Computed values

Compound & Space group & System & Functional & net spin moment [μ_B/atom] \\
\hline
monoclinic NiPtCo2Fe4 & C2/m & -2% equibiaxial strain in (001) & PBE & 1.84 \\